## MnPoO₃ (#62)
r²SCAN+U results
maximum altermagnetic spin splitting: 0.07 eV
mean altermagnetic band splitting: 0.015 eV
E(lowest non-altermagnetic order) − E(lowest altermagnetic order): 3.4 meV per magnetic atom

## Fe₂NiGa inverse Heusler alloy
r2SCAN meta-GGA results
shear modulus G: 83 GPa
elastic modulus: 216 GPa

## SrReO₃N (#76)
HSE06 hybrid DFT results
theoretical energy band gap: 4.46 eV

## Ra₃TeF₄ (#123)
r²SCANh results
theoretical energy band gap: 3.22 eV

## Si₄ONH₁₃ (#1)
r²SCAN+D4 results
enthalpy of formation: -0.31 eV per atom

## GdBrCl (P63mc)
r²SCAN+rVV10 results
density ρ: 5.41 g/cm³
ΔE vs. competing phases: 4 meV per atom
cohesion energy: 4.56 eV per atom

## zinc manganese sulfide (ZnMn₄S₅) (#44)
r2SCAN meta-GGA results
maximum on-site magnetic moment: 4.14 μB
net magnetization: 0.00 T
energy gain of the FM state over the most stable alternative spin configuration: -167.1 meV per magnetic atom

## WC-type molybdenum mononitride (#187)
r2SCAN meta-GGA results
density ρ: 9.06 g/cm³
cohesion energy: 5.62 eV per atom
density of states at the Fermi level: 0.53 per eV per atom
experimental value: MoN (hexagonal): density = 9.18 g/cm³ (theoretical density)

## PNH₄ (#76)
r²SCAN+D4 results
enthalpy of formation: -0.21 eV per atom

## yttrium cobalt hydride (Y₂Co₂H₉) (#12)
r2SCAN meta-GGA results
density ρ: 4.65 g/cm³
ΔE vs. competing phases: 90 meV per atom
cohesion energy: 3.38 eV per atom
density of states at the Fermi level: 0.03 per eV per atom

## lithium manganese oxide (LiMn₅O₈) (#119)
r2SCAN meta-GGA results
net spin moment: 0.34 μ_B/atom

## TiPO₃F₃ (#14)
r²SCAN+rVV10 results
shear modulus G: 21 GPa
elastic modulus: 49 GPa